Simulation summary

We ran HSE06 on a neutral O interstitial in EuC2 in I4/mmm (24-atom cell, C-rich) (remark: doubtful: it includes the strain energy of another functional's geometry) and found that its E_f is -1.65 eV. When a neutral zirconium-site vacancy (VZr) in ZrTi5C6 in P4/mmm (48-atom cell, chemical potentials of the pure elements) is calculated with PBEsol, the E_f is 8.76 eV. When a neutral phosphorus-on-indium antisite (PIn) in ordered In0.25Ga0.75P in P-4m2 (32-atom cell, chemical potentials of the pure elements) is calculated with r²SCAN, the E_f is 2.73 eV. We ran PBEsol+D3(BJ)-ATM on a neutral Pt vacancy in SrPtO3 in Cmcm (30-atom cell, from the pure elements) and found that its E_f is 3.87 eV. We ran PBEsol on a neutral zirconium-site vacancy (VZr) (17-fold site) in Zr5BSn3 in P63/mcm (36-atom cell, chemical potentials of the pure elements) and found that its E_f is 4.58 eV. When neutral interstitial sulfur (S(i)) in ordered Mg0.5Hg0.5S in R-3m (28-atom cell, chemical potentials of the pure elements) is calculated with HSE06 (remark: doubtful: it includes the strain energy of another functional's geometry), the E_f is 1.40 eV. When a neutral indium-on-aluminum antisite (InAl) (next to 4 P) in In5Al2N2P5 in Imm2 (28-atom cell, chemical potentials of the pure elements) is calculated with PET-OMat-S (machine-learned potential), the E_f is 0.95 eV. We ran rev-vdW-DF2 on neutral interstitial calcium (Ca(i)) in Ca2Pt3InAl4 in P-4m2 (30-atom cell, chemical potentials of the pure elements) (remark: doubtful: it includes the strain energy of another functional's geometry) and found that its E_f is 2.36 eV. We ran GAM on a neutral tantalum-site vacancy (VTa) (next to 3 Mo and 11 Ta) in Ta7Mo in R-3m (Mo-rich limit, 32-atom supercell) (remark: doubtful: it includes the strain energy of another functional's geometry) and found that its E_f is 5.44 eV. When a neutral nickel-site vacancy (VNi) (site 1 of 2) in Ni2AuCu in I-4m2 (32-atom cell, chemical potentials of the pure elements) is calculated with N12 (remark: doubtful: it includes the strain energy of another functional's geometry), the E_f is 1.06 eV. When a neutral zinc-site vacancy (VZn) (site 3 of 3) in Cd5Zn3SSe7 in R3m (48-atom cell, chemical potentials of the pure elements) is calculated with HSE06 (remark: doubtful: it includes the strain energy of another functional's geometry), the E_f is 4.64 eV. When a neutral Pd-on-Cu antisite in Pd5Au2Cu in Pbam (32-atom cell, from the pure elements) is calculated with r2SCAN+SOC (remark: doubtful: it includes the strain energy of another functional's geometry), the E_f is 0.21 eV. We ran HSE06 on a neutral niobium-on-molybdenum antisite (NbMo) (next to 8 Mo) in NbMo8 in I4/mmm (Nb-rich limit, 27-atom supercell) (remark: doubtful: it includes the strain energy of another functional's geometry) and found that its E_f is -0.45 eV. We ran PET-MAD-S 1.6 (machine-learned potential) on a neutral indium-site vacancy (VIn) (site 4 of 5) in In5Ga2P5As2 in Imm2 (28-atom cell, chemical potentials of the pure elements) and found that its E_f is 4.62 eV. We ran rev-vdW-DF2 on a neutral hydrogen interstitial defect (H(i)) in BaPdN in P42/mmc (24-atom cell, chemical potentials of the pure elements) (remark: doubtful: it includes the strain energy of another functional's geometry) and found that its E_f is 0.34 eV. When a neutral oxygen interstitial defect (O(i)) in MnPd3 in P63/mmc (Mn-rich limit, 24-atom supercell) is calculated with r²SCAN, the E_f is -0.40 eV.